First-principles data

clean TiN(100), one impact of a neutral 25 eV Xe atom, at normal incidence, lateral offsets 1.08 Å from N at the top and 1.12 Å from Ti 0.2 Å down from the top, surface at 0 K
functional: r2SCAN molecular dynamics
remark: one trajectory, not a mean
largest depth attained by Xe along the inward normal from the uppermost host atom (negative above it): -0.49 angstrom
smallest projectile–N internuclear distance during the collision: 2.16 angstrom
smallest projectile–Ti internuclear distance during the collision: 2.04 angstrom
maximum recoil energy of any Ti target atom: 5.03 eV
maximum recoil energy of any N target atom: 2.44 eV